Computed values

According to HSE, HgLi2SiS3Se (Cc) has a volume per atom of 21.8 Å^3/atom.
At the HSE level, Mg2PbSe2Te (Immm) shows a volume per atom of 25.7 Å^3/atom.